Calculated properties

When Ag$_2$CdGeS$_4$ (No. 121) is calculated with DFT-r2SCAN (remark: without LO-TO splitting), the top zone-centre optical mode is 372 cm-1.

We ran DFT-PBEsol on RuCu$_8$ intermetallic (No. 139) (at 3 GPa) (remark: without LO-TO splitting) and found that its top zone-centre optical mode is 248 cm-1.

When Sr$_4$SbBiO (No. 107) is calculated with DFT-HSE06 (remark: without LO-TO splitting), the top zone-centre optical mode is 275 cm-1.

We ran DFT (LDA) on Mg3RhCu2 (P4/mmm) (remark: without LO-TO splitting) and found that its top zone-centre optical mode is 327 cm-1.

When Sr$_4$SiGeO$_8$ (No. 22) is calculated with rigid-ion Morse (force field) (remark: without LO-TO splitting), the top zone-centre optical mode is 880 cm-1.

We ran DFT-PBEsol on LaYSeS (No. 160) (remark: without LO-TO splitting) and found that its top zone-centre optical mode is 296 cm-1.

We ran DFT-HSE06 on NbVW intermetallic (No. 74) (remark: without LO-TO splitting) and found that its top zone-centre optical mode is 399 cm-1.

When the titanium rhodium platinum silicide Ti$_2$RhPtSi$_2$ (No. 187) is calculated with SevenNet-l3i5 (machine-learned potential) (remark: doubtful: it relaxed to a cell whose proportions differ from the given one's by over 8%; without LO-TO splitting), the top zone-centre optical mode is 365 cm-1.

When Mg$_2$ZnSSe$_2$ (No. 44) is calculated with DFT-r2SCAN (remark: without LO-TO splitting), the top zone-centre optical mode is 342 cm-1.

When 2H-ScCuO$_2$ (No. 194) (uniaxially strained by -2% along [0001]) is calculated with DFT-r2SCAN (remark: without LO-TO splitting), the top zone-centre optical mode is 776 cm-1.

We ran DFT-r2SCAN on LaAuO2 (R-3m) (remark: without LO-TO splitting) and found that its top zone-centre optical mode is 638 cm-1.

We ran DFT-r2SCAN on Si$_4$GeSn$_3$ (No. 35) (remark: without LO-TO splitting) and found that its top zone-centre optical mode is 426 cm-1.

We ran DFT-PBEsol on the cesium lithium aluminum chloride Cs$_2$LiAlCl$_6$ (No. 225) (at 1.5 GPa) (remark: without LO-TO splitting) and found that its top zone-centre optical mode is 350 cm-1.

We ran DFT-r2SCAN on TaW$_3$Mo$_4$ intermetallic (No. 47) (remark: without LO-TO splitting) and found that its top zone-centre optical mode is 270 cm-1.

When Al$_2$ZnGeO$_6$ (No. 146) (in the unit cell of Sc$_2$ZnGeO$_6$) is calculated with HISS+SOC (remark: without LO-TO splitting), the top zone-centre optical mode is 644 cm-1.

When the lithium thallium gallium selenide Li$_2$TlGaSe$_4$ (No. 82) is calculated with DFT-r2SCAN (remark: without LO-TO splitting), the top zone-centre optical mode is 359 cm-1.